First-principles data

At the perturbation theory (r2SCAN) level, zinc tin oxide (Zn3Sn2O7) in Cmc21 shows an electronic permittivity, as AMSET was given it of 4.4.

According to perturbation theory (r2SCAN+U), Sr4Cu2O7 in C2/m (temperature: 900, bands: hse06, carriers: electrons, doping: 19) has an electronic permittivity, as AMSET was given it of 4.7.

According to perturbation theory (r2SCAN), Cd2TeS in R3m has an electronic permittivity, as AMSET was given it of 6.9.

At the perturbation theory (r2SCAN) level, Zn4SeS3 in R3m shows an electronic permittivity, as AMSET was given it of 5.7.

According to perturbation theory (r2SCAN), Bi2GeTe4 in R-3m has an electronic permittivity, as AMSET was given it of 29.4.

According to perturbation theory (r2SCAN), strontianite (SrCO3) in Pnma has an electronic permittivity, as AMSET was given it of 2.6.

At the perturbation theory (r2SCAN) level, BaLaCuS3 in Pnma shows an electronic permittivity, as AMSET was given it of 6.6.

According to perturbation theory (r2SCAN), bismuth disulfide in C2/m has an electronic permittivity, as AMSET was given it of 12.0.

According to perturbation theory (r2SCAN), defect chalcopyrite cadmium gallium selenide has an electronic permittivity, as AMSET was given it of 6.6.

At the perturbation theory (r2SCAN) level, Tl2GeSe3 in P-1 shows an electronic permittivity, as AMSET was given it of 8.5.

According to perturbation theory (r2SCAN), copper magnesium indium sulfide (CuMg2InS4) in I-42m has an electronic permittivity, as AMSET was given it of 5.4.

According to perturbation theory (r2SCAN), wurtzite indium phosphide in P63mc has an electronic permittivity, as AMSET was given it of 9.3.

According to perturbation theory (r2SCAN), zinc-blende GeSi in F-43m has an electronic permittivity, as AMSET was given it of 12.9.

According to perturbation theory (r2SCAN), CdIn2GeN4 in Pmn21 (temperature: 300, bands: hse06, carriers: holes, doping: 19) has an electronic permittivity, as AMSET was given it of 7.2.

According to perturbation theory (r2SCAN), Bi2TeS2 in R3m has an electronic permittivity, as AMSET was given it of 15.0.

At the perturbation theory (r2SCAN) level, CuGa2AsTe2 in I-4m2 (temperature: 300, bands: hse06, carriers: holes, doping: 19) shows an electronic permittivity, as AMSET was given it of 12.3.

At the perturbation theory (r2SCAN) level, Sb2TeSe2 in R3m shows an electronic permittivity, as AMSET was given it of 25.7.

At the perturbation theory (r2SCAN) level, HfTeSe4 in P2/m shows an electronic permittivity, as AMSET was given it of 13.5.

At the perturbation theory (r2SCAN) level, MgSn(BO3)2 in R-3 shows an electronic permittivity, as AMSET was given it of 3.2.

According to perturbation theory (r2SCAN), Mg2SeS in R-3m (temperature: 600, bands: hse06, carriers: electrons, doping: 19) has an electronic permittivity, as AMSET was given it of 5.3.

At the perturbation theory (r2SCAN) level, wurtzite lanthanum nitride in P63mc shows an electronic permittivity, as AMSET was given it of 6.6.

At the perturbation theory (r2SCAN) level, MgIn2Te4 in I-4 shows an electronic permittivity, as AMSET was given it of 7.5.

At the perturbation theory (r2SCAN+U) level, aluminum tungsten oxide (AlWO4) in C2/m shows an electronic permittivity, as AMSET was given it of 5.3.

According to perturbation theory (r2SCAN), zinc beryllium selenide (ZnBeSe2) in I-42d has an electronic permittivity, as AMSET was given it of 6.0.